Computed values

the SiH₃SiH₂SiH₂–H bond-breaking step Si₃H₈* → SiH₃SiH₂SiH₂* + H* on Si-terminated t-WSi₂(112) with 9.6 CO nm⁻² preadsorbed (simulation cell of 1.24 nm² in the surface plane) was studied in optB88-vdW//rev-vdW-DF2 (remark: the same calculation in rev-vdW-DF2 missed its lab check on clean surfaces' barriers; the surface itself rearranges; the layer rearranges into a lower form than its reference; the layer has a lower arrangement that the search missed; counts from the reactant's rearranged layer; the top may be too high, as its layer is in a higher form than the reactant's; the search may have missed a lower arrangement of the layer; may include a further rebuilding of the surface; the layer is metastable; only an estimate, as no saddle converged; the top lies below the separated reactants or products), where its activation energy from the adsorbed reactant equals 1.32 eV.
F on N's site next to Mg on Ga's site in wurtzite GaN in P63mc (charge -1, atom: Mg with 1 F at 1.91 Å and 3 N at 2.00 to 2.02 Å, part of the defect) was studied in HSE06 ΔSCF on r2SCAN geometries (remark: such values missed their lab check, which had only other elements; the frozen core may make Mg's shifts 10 to 20% too large), where its Mg 2p XPS chemical shift vs. Mg on the Ga site (q = -1) equals 0.65 eV.
Within RPBE, GeNi in No. 62 (structure type MnP, lattice parameters b < a < c, [100] tensile test under uniaxial stress conditions) (remark: the same calculation in r2SCAN missed its lab check) is found to have a tensile σ_ideal (first true-stress peak) of 10.8 GPa.
Hf on Si's site next to Hf on Si's site in beta-Si3N4 in P63/m (charge -1, spin 1/2, about C1 symmetry, nucleus: Si with 4 N at 1.68 to 1.74 Å, 3.24 Å from the atom with the most spin) was studied in r2SCAN on HSE06 geometries, where its local spin population from Voronoi analysis equals 0.001 electrons.
Within r²SCAN, N on O's site in MgO in Fm-3m (net spin 0 μB at charge +3 and 1 μB at charge +2) (remark: it has rearranged away from the named sites; the spin is unsure; one charge is never the lowest (negative U); one charge would lose its carrier to a band) is found to have a ΔQ in the one-dimensional configuration coordinate diagram (+3/+2) of 4.95 amu^½ Å and a largest shift in atomic position between the relaxed +3 and +2 charge states of 0.84 Å.
H loss from adsorbed Si₂H₆ to give SiH₃SiH₂* and H* on the Ni/Si termination of NiSi(111) after preadsorption of 6.9 Cl atoms nm⁻² (simulation cell of 1.16 nm² in the surface plane) was studied in harmonic transition-state theory on RPBE//rev-vdW-DF2 (remark: the layer rearranges into a higher form than its reference, and a lower one may exist; the surface itself rearranges), where its log10 of the site-normalized backward rate constant in s⁻¹ at unit coverages, 300 °C equals 9.6.
The band of the twist of CH2 bonded to C and three Ru (mixed with the rock of CH3 bonded to C; one mode per cell) at the reacting site before the step Et* → CH2=CH2* + H* (earlier: Et is adsorbed alone) on clean (0001) surface of ruthenium (lateral cell size 1.0 nm²) was studied in PBEsol (remark: such values missed their lab check in r2SCAN+rVV10), where its harmonic frequency ω equals 1364 cm^-1.
a cluster of 4 Sb atoms on W(110) precovered with 0.5 ML of O at threefold sites in a (2×1) pattern (lowest-energy flat-lying configuration) was studied in r2SCAN+rVV10 (remark: the flat form isn't level), where its shortest Sb-Sb distance in the cluster equals 2.86 Å, its shortest adsorbate–O(surface) distance equals 2.08 Å, its cluster charge by Bader (QTAIM) partitioning equals 0.33 e, its Hirshfeld net spin population N↑ − N↓ of the cluster equals 0.0 Bohr magnetons and its adhesion energy of the cluster to the support, without cluster relaxation energy (positive = attractive) equals 7.05 eV.
O interstitial near the m-HfO₂(001)/a-SiO₂ interface (0.3 Å into the monoclinic HfO2 from interface 2, bonded to 2 O at charge +2, bonded to 2 Hf + 1 Si at charge -2) was studied in HISS (remark: one site in one model; the defect moves or rebonds away from this site; its depth differs with its charge; the same calculation in HSE06 missed its lab check), where its CTL (+2/+1) relative to the m-HfO₂ VBM equals 1.07 eV and its CTL (+1/0) relative to the m-HfO₂ VBM equals 2.42 eV.
Within detailed balance with unit sticking on RPBE//rev-vdW-DF2, the cyclo[C(CO)CHCHCHCH] surface species on platinum (111) (remark: the same calculation in rev-vdW-DF2 missed its lab check on binding energies) is found to have a log10 k_des (s⁻¹) at 200 °C of 4.7, a log10 k_des (s⁻¹) at 300 °C of 7.3 and a log10 k_des (s⁻¹) at 400 °C of 9.1.
The etch step (*O)2Si(OH)2 + HF(g) + HF(g) → (*O)2SiF(OH) + HF(g) + H2O(g) (HF replacing OH, with a second HF as the proton's relay) on OH-covered amorphous SiO₂ (4.1 nm⁻²) (initial first coordination shell of one Si: four O neighbors at 1.60, 1.63, 1.64, 1.64 Å, in-plane cell area 1.45 nm²) was studied in transition-state theory on RPBE//r2SCAN+rVV10 (remark: r2SCAN+rVV10 missed its lab check on barriers; a higher saddle may lie on the way; one patch of a glass that a learned potential made; one site of one small amorphous model; the surface is metastable, as it has a lower form), where its common logarithm of the elementary-step rate constant in s⁻¹ at 25 °C, referenced to the adsorbed state equals -6.2, its common logarithm of the elementary-step rate constant in s⁻¹ at 250 °C, referenced to the adsorbed state equals 1.6 and its common logarithm of the elementary-step rate constant in s⁻¹ at 600 °C, referenced to the adsorbed state equals 5.7.
Within r²SCAN, an O atom (bonded to 2 In and 2 Ga; 3.90 Å from the defect) at an O vacancy (charge 0; the missing O was bonded to 3 In; nearest metals In at 1.9 Å, In at 1.9 Å, In at 2.5 Å, In at 3.0 Å and Ga at 3.4 Å) in amorphous In-Ga-Zn-O (In:Ga:Zn = 3:2:1) (remark: such values missed their lab check; a learned potential made the glass) is found to have a ¹⁷O quadrupolar coupling constant C_Q of 2.44 MHz and an EFG tensor asymmetry of 0.81.
Within harmonic transition-state theory on optB88-vdW//rev-vdW-DF2, the reaction N2H4* → 2 NH2* on Mo(110) precovered with 7.1 CO per nm² (1.12 nm² cell) (remark: the same calculation in rev-vdW-DF2 missed its lab check on clean surfaces' barriers; any barrier to entering the layer is left out) is found to have a log10 of the unblocked reaction probability per gas-surface encounter at 300 °C (no blocking by the layer) of 0.0.
A Si dangling bond (backed by three Si, a centre of the Pb family) with added H near the interface of HfO2/SiO2 on Si(110) (0.9 Å into the Si from interface 1, the upper (110) face of Si against SiO2) was studied in r²SCAN (remark: one site in one model; a lower structure may be missing; the same calculation in HSE06 missed its lab check), where its energy gain on capture of a free H atom (positive if bound) without change of the charge state 0 equals 3.01 eV, its energy gained on binding a free hydrogen atom when the Fermi level lies at the valence band maximum of silicon equals 2.93 eV, its binding energy referenced to a single H atom in vacuum (Fermi level midway between the Si VBM and CBM, positive for exothermic binding) equals 3.01 eV and its energy required to remove H as a free atom with EF at the bottom of the Si conduction band equals 3.01 eV.
Within HSE06, substitutional Tc on the Ge site (TcGe) in tetragonal GeO₂ (charge +1, spin 1, about C2h symmetry, nucleus: O with 1 Tc at 1.91 Å and 2 Ge at 1.91 Å, 1.91 Å from the atom with the most spin, mean of 2 alike) (remark: the ground state is unsure) is found to have a ¹⁷O isotropic hyperfine coupling constant of 3.51 MHz, a ¹⁷O anisotropic HFCC A_aniso (A∥ = A_iso + 2A_aniso) of 2.76 MHz, a CQ(¹⁷O) of 4.42 MHz, an asymmetry parameter of the electric-field-gradient (EFG) tensor of 0.11, a local spin population from Voronoi analysis of 0.006 electrons and a s-orbital spin population in the atom's PAW sphere of -0.001 electrons.
The Zr-Zr pair (ZrSc–ZrSc) in cubic O₃Sc₂ (ground-state configuration in each charge state) was studied in DD-r2SCAN (remark: the supercell may bias an open shell's anisotropy; not checked against measurements), where its minimum dE_f/dε over defect orientations for biaxial tensile strain in the (001) plane, q = -1, EF at the VBM equals -117 meV/%, its largest (most positive) strain derivative of the formation energy among defect orientations, (001) biaxial tension, charge state -1, Fermi level at the valence band maximum equals -108 meV/%, its strain derivative of the defect formation energy for uniaxial stress along [110] (tensile strain positive), charge state -1, EF at the VBM, minimum over defect orientations equals -70 meV/% and its formation energy change per unit tensile strain under [110] uniaxial stress, highest value over orientations, q = -1, EF at the valence band maximum equals -20 meV/%.